Calculated properties

the gas-phase dissociation MgCp(SiH3) → MgCp + SiH3 by ωB97M-V//ωB97X-D3(BJ) (remark: not checked against measurements) → bond cleavage energy at 0 K 2.74 eV
RhAl (Pm-3m, No. 221), Ti diffusion by exchange with a vacancy, substitutional on the Al site, paired with an Al vacancy, chemical potentials limited by the elemental phases or spontaneous vacancy formation, competing compounds neglected by r²SCAN (remark: this method missed its lab check; diffusion in real samples may be far faster) → Q with thermal equilibrium vacancies (Rh-rich limit) 2.75 eV, Q with thermal equilibrium vacancies (Al-rich limit) 4.53 eV
C on O's site with added H near the interface of amorphous Al2O3 on amorphous InGaZnO4, 0.1 Å into the amorphous InGaZnO4 from interface 2 by r²SCAN (remark: one site in one model; one charge is only metastable; the defect moves or rebonds away from this site; an unsure charge correction; its depth differs with its charge; the same calculation in HSE06 missed its lab check) → (+3/+2) charge transition level above the a-InGaZnO4 VBM 2.85 eV
Mo(110)/wz-Al0.67Sc0.33N(0001)/Mo(110) heterostructure under short-circuit conditions, 8 cation planes thick, ordered alloy with zigzag chains of the rarer cation, bcc Mo strained to fit the film, abrupt single-domain model, with Nb in place of the metal of the electrode's first plane at its top interface, polarized away from the top interface, planes counted from the interface that the polarization points away from by r2SCAN+rVV10 (remark: not checked against measurements) → plane-resolved DOS at E = EF in cation plane no. 7 0.012 per eV per cation, plane-resolved DOS at E = EF in cation plane no. 8 0.058 per eV per cation
InGaZnO4 (P2/m, No. 10), W-Li pair (W_In–Li_Zn), Ga and Zn ordered in rows, charge +1, spin 1/2, on the In site with 6 O at a mean 2.19 Å, about C1 symmetry, nucleus: Ga with 5 O at 1.84 to 2.11 Å, 3.6 Å from the atom with the most spin by HSE (remark: sensitive to the k-mesh; the isotropic part lacks core polarization) → ⁶⁹Ga principal hyperfine coupling constant (smallest in magnitude) 25.2 MHz, ⁶⁹Ga principal hyperfine coupling constant (second largest in magnitude) 25.4 MHz, largest-magnitude principal value of the ⁶⁹Ga hyperfine tensor 29.7 MHz
Hf-for-Ni substitution in amorphous Ni50Zr50, mean across local environments, one per site by PBEsol on r2SCAN geometries (remark: not checked against measurements; a learned potential made the glass; only 2 sites gave a value) → substitution energy relative to bulk Hf and bulk Ni 1.73 eV
a-GaZnO (Ga:Zn = 1:5), 78 O atoms, melt-quench model no. 4, without defects by r2SCAN with semicore states (remark: such values missed their lab check; a learned potential made the glass) → mean absolute ¹⁷O quadrupolar coupling constant C_Q over all sites 3.04 MHz, mean absolute ¹⁷O quadrupolar coupling constant C_Q over the 25 sites coordinated by 3 metal atoms 4.49 MHz, mean absolute ¹⁷O quadrupolar coupling constant C_Q over the 53 sites coordinated by 4 metal atoms 2.36 MHz
PtAl (P2_13, No. 198), site-exchange disorder, long-range atomic order 0.00, ordered limit 1, random limit 0 by GGA-PBEsol (remark: the lattice partly rebuilt itself on relaxing; a cell changed shape, which a film might not allow; not fully relaxed) → calculated density 11.9 g/cm^3, volumetric strain with respect to the ideal crystal with an equal number of sites (error bar of at least 0.5 percentage points) 7.3 %
corundum (Al2O3), interstitial Mo atom (Mo_i), M_tot = 1 μ_B at q = -1, M_tot = 0 μ_B at q = -2 by r²SCAN (remark: one charge is never the lowest (negative U); this method missed its lab check) → (2−/1−) level relative to the valence band maximum 5.98 eV, (2−/1−) level's depth below the conduction band minimum 1.17 eV
single Zr adatom on uncoated TaC(100) by r2SCAN+rVV10 → nearest-neighbor C distance at the saddle point of the minimum-barrier hop 2.10 Å, height h at the TS of the most favorable hop, above the top atom of the clean surface 1.96 Å, Bader charge at the saddle point of the lowest-barrier hop 0.82 e, magnitude of the adatom's Hirshfeld magnetic moment (spin only) at the easiest hop's transition state 0.00 μB
GaP, vacancy-Mg pair (Vac_P–Mg_Ga), charge -3, spin 1/2, about Cs symmetry, nucleus: Ga with 3 P at 2.42 to 2.51 Å and 1 Mg at 2.95 Å, with the most spin, mean of 2 alike by HSE (remark: the isotropic part lacks core polarization) → isotropic hyperfine parameter a(⁶⁹Ga) 1897 MHz, b(⁶⁹Ga) (axial hf term, A∥ = a + 2b) 31.3 MHz
perovskite SrTiO3 with 2 Sr replaced by Ba and 2 Ti by Zr in a supercell of 8 formula units, Cc (No. 9), one stress-free SQS cell, pseudocubic setting with a ≤ b ≤ c by PBEsol on r2SCAN+rVV10 geometries (remark: not checked against measurements) → mean Born effective charge Z*aa of Ti 6.39 e, average Born dynamical charge of Ti along b 6.39 e, average Born effective charge of Ti along the c axis 5.89 e, mean Born effective charge Z*aa of Zr 6.60 e, average Born dynamical charge of Zr along b 6.60 e, average Born effective charge of Zr along the c axis 6.08 e